DFT results

r2SCAN gives Hg3Tl2F8 (space group C2/m, monoclinic) an electron DOS mass mde of 0.72 m_0, an effective DOS Nc (T = 300 K) of 1.5e+19 cm^-3, an energy difference between the first and second conduction bands of 1.86 eV, a hole effective mass mh* of 4.1 m_0, a valence-band density-of-states effective mass of 11 m_0 and an effective density of states at the valence band edge at 300 K of 8.7e+20 cm^-3.
r2SCAN+rVV10 predicts that C12H34Cl2N4O2P2Pt (space group P-1, triclinic) has an electron DOS mass mde of 4.3 m_0, an effective DOS Nc (T = 300 K) of 2.2e+20 cm^-3, an energy difference between the first and second conduction bands of 0.43 eV, a hole effective mass mh* of 27 m_0, a valence-band density-of-states effective mass of 13 m_0 and an effective density of states at the valence band edge at 300 K of 1.2e+21 cm^-3.
r2SCAN+U gives Bi2NiSnO6 (space group P21/c) an electron DOS mass mde of 2.1 m_0, an effective DOS Nc (T = 300 K) of 7.7e+19 cm^-3, an energy separation to the next conduction band of the same spin of 0.35 eV, a hole effective mass mh* of 2.7 m_0, a valence-band density-of-states effective mass of 5.3 m_0 and an effective density of states at the valence band edge at 300 K of 3.1e+20 cm^-3.
r2SCAN+U gives MoInMnF6 (space group P-31c, trigonal) an electron DOS mass mde of 1.3 m_0, an effective DOS Nc (T = 300 K) of 3.8e+19 cm^-3, an energy separation to the next conduction band of the same spin of 0.30 eV, an energy offset to the CBM of the other spin channel of 0.32 eV, a hole effective mass mh* of 3.3 m_0 and a valence-band density-of-states effective mass of 3.1 m_0.
r2SCAN gives CsCu2H3 (space group Cmcm) an electron DOS mass mde of 1.5 m_0, an effective DOS Nc (T = 300 K) of 4.7e+19 cm^-3, an energy difference between the first and second conduction bands of 0.00 eV, a hole effective mass mh* of 1.0 m_0, a valence-band density-of-states effective mass of 3.2 m_0 and an effective density of states at the valence band edge at 300 K of 1.4e+20 cm^-3.
r2SCAN gives Ta2SnMg2O8 (space group C2/c, monoclinic) an electron DOS mass mde of 11 m_0, an effective DOS Nc (T = 300 K) of 9.6e+20 cm^-3, an energy difference between the first and second conduction bands of 0.00 eV, a hole effective mass mh* of 6.1 m_0, a valence-band density-of-states effective mass of 7.5 m_0 and an effective density of states at the valence band edge at 300 K of 5.2e+20 cm^-3.
r2SCAN+rVV10 gives BaKI2Br (space group Cmcm, orthorhombic) an electron DOS mass mde of 0.82 m_0, an effective DOS Nc (T = 300 K) of 1.8e+19 cm^-3, an energy difference between the first and second conduction bands of 0.11 eV, a hole effective mass mh* of 2.5 m_0, a valence-band density-of-states effective mass of 2.1 m_0 and an effective density of states at the valence band edge at 300 K of 7.8e+19 cm^-3.
r2SCAN+U gives cubic Mn3B7O13Cl boracite an electron DOS mass mde of 1.3 m_0, an effective DOS Nc (T = 300 K) of 3.6e+19 cm^-3, an energy separation to the next conduction band of the same spin of 0.36 eV, a hole effective mass mh* of 32 m_0, a valence-band density-of-states effective mass of 19 m_0 and an effective density of states at the valence band edge at 300 K of 2.1e+21 cm^-3.
r2SCAN predicts that TlNa5F6 (space group C2/m, monoclinic) has an electron DOS mass mde of 0.79 m_0, an effective DOS Nc (T = 300 K) of 1.8e+19 cm^-3, an energy difference between the first and second conduction bands of 1.56 eV, a hole effective mass mh* of 7.7 m_0, a valence-band density-of-states effective mass of 8.4 m_0 and an effective density of states at the valence band edge at 300 K of 6.1e+20 cm^-3.
r2SCAN+U gives Fe3BaTl2F12 (space group C2/m, monoclinic) an electron DOS mass mde of 12 m_0, an effective DOS Nc (T = 300 K) of 1.1e+21 cm^-3, an energy separation to the next conduction band of the same spin of 0.06 eV, an energy offset to the CBM of the other spin channel of 0.09 eV, a hole effective mass mh* of 28 m_0 and a valence-band density-of-states effective mass of 13 m_0.
r2SCAN+rVV10 gives C11H12O5 (space group P-1, triclinic) an electron DOS mass mde of 6.4 m_0, an effective DOS Nc (T = 300 K) of 4.1e+20 cm^-3, an energy difference between the first and second conduction bands of 0.47 eV, a hole effective mass mh* of 29 m_0, a valence-band density-of-states effective mass of 15 m_0 and an effective density of states at the valence band edge at 300 K of 1.5e+21 cm^-3.
r2SCAN+rVV10 predicts that C4H7NO2S (space group P212121, orthorhombic) has an electron DOS mass mde of 5.3 m_0, an effective DOS Nc (T = 300 K) of 3.1e+20 cm^-3, an energy difference between the first and second conduction bands of 0.00 eV, a hole effective mass mh* of 5.7 m_0, a valence-band density-of-states effective mass of 9.5 m_0 and an effective density of states at the valence band edge at 300 K of 7.3e+20 cm^-3.
r2SCAN gives CmSb5O12 (space group R-3m, rhombohedral) an electron DOS mass mde of 4.0 m_0, an effective DOS Nc (T = 300 K) of 2e+20 cm^-3, an energy separation to the next conduction band of the same spin of 0.45 eV, an energy offset to the CBM of the other spin channel of 0.02 eV, a hole effective mass mh* of 4.8 m_0 and a valence-band density-of-states effective mass of 8.2 m_0.
r2SCAN+rVV10 predicts that Cs2Cu2TiS4 (space group P42/mcm) has an electron DOS mass mde of 0.86 m_0, an effective DOS Nc (T = 300 K) of 2e+19 cm^-3, an energy difference between the first and second conduction bands of 0.03 eV, a hole effective mass mh* of 1.8 m_0, a valence-band density-of-states effective mass of 2.4 m_0 and an effective density of states at the valence band edge at 300 K of 9.4e+19 cm^-3.
r2SCAN+rVV10 predicts that C6H4BF3O2 (space group P-1, triclinic) has an electron DOS mass mde of 2.2 m_0, an effective DOS Nc (T = 300 K) of 8.1e+19 cm^-3, an energy difference between the first and second conduction bands of 0.00 eV, a hole effective mass mh* of 2.3 m_0, a valence-band density-of-states effective mass of 4.2 m_0 and an effective density of states at the valence band edge at 300 K of 2.2e+20 cm^-3.
r2SCAN+U predicts that EuCu3Fe4O12 (space group Im-3) has an electron DOS mass mde of 7.8 m_0, an effective DOS Nc (T = 300 K) of 5.5e+20 cm^-3, an energy separation to the next conduction band of the same spin of 0.79 eV, a hole effective mass mh* of 2.6 m_0, a valence-band density-of-states effective mass of 4.4 m_0 and an effective density of states at the valence band edge at 300 K of 2.3e+20 cm^-3.